First-principles data

[r²SCAN] Fe2Co3Al (space group P-3m1, No. 164): enthalpy of formation = -0.34 eV/atom
[r²SCAN] LiAg4F5 (space group I4, No. 79): enthalpy of formation = -1.54 eV/atom
[r²SCAN] Ti6Al2N (space group I4/mmm, No. 139): enthalpy of formation = -0.69 eV/atom
[r²SCAN] chalcopyrite CuGaS2 (space group I-42d): enthalpy of formation = -0.71 eV/atom
[r²SCAN] Mn3Ga2O8 (space group C2/m): enthalpy of formation = -2.05 eV/atom
[r²SCAN] SeO2 (space group P42/mbc): enthalpy of formation = -0.70 eV/atom [observed: formation enthalpy = -53.8 kcal/mol (298 K)]
[r²SCAN] YMoB4 (space group P6/mmm, No. 191), no spin: enthalpy of formation = -0.55 eV/atom
[r²SCAN] Li2SbSe3 (space group P-1): enthalpy of formation = -0.81 eV/atom
[r²SCAN] CuAl3P2Se2 (space group P-4m2, No. 115): enthalpy of formation = -0.74 eV/atom
[r²SCAN] Ca3ScAl8 (space group P-4m2, No. 115): enthalpy of formation = -0.38 eV/atom
[r²SCAN] Ni5O4(AsO4)2 (space group C2/m): enthalpy of formation = -1.15 eV/atom
[r²SCAN] Rb7O3F (space group Cmcm): enthalpy of formation = -1.35 eV/atom
[r²SCAN] Hf2Zr6Pd3Ag (space group P4/mmm, No. 123): enthalpy of formation = -0.40 eV/atom
[r²SCAN] Sc2FeRu2Rh3B2 (space group Pbam, No. 55): enthalpy of formation = -0.70 eV/atom
[r²SCAN] RbScO2 (space group R-3m, No. 166): enthalpy of formation = -2.94 eV/atom
[r²SCAN] RhAl8 (space group I4/mmm, No. 139): enthalpy of formation = -0.23 eV/atom
[r²SCAN] Ti3Re2Ga (space group P4/mmm): enthalpy of formation = -0.55 eV/atom
[HSE] CaMoO3 (space group Pnma, No. 62): enthalpy of formation = -2.43 eV/atom [observed: formation enthalpy = -299.4 kcal/mol, or -2.597 eV/atom (298 K)]
[r²SCAN] Ti5Co (space group Cmcm): enthalpy of formation = -0.04 eV/atom
[r²SCAN] Li6O(AsO4)Br (space group F-43m, No. 216): enthalpy of formation = -2.00 eV/atom
[r2SCAN+rVV10] Cs3OBr (space group P63/mmc, No. 194): enthalpy of formation = -1.58 eV/atom
[r²SCAN] ZnGa3Sb4 (space group I-42m, No. 121): enthalpy of formation = -0.17 eV/atom
[r²SCAN] Ca5V3O12 (space group Pnma, No. 62): enthalpy of formation = -3.09 eV/atom
[r²SCAN] MnFeGa2 (space group Pmmm, No. 47): enthalpy of formation = -0.17 eV/atom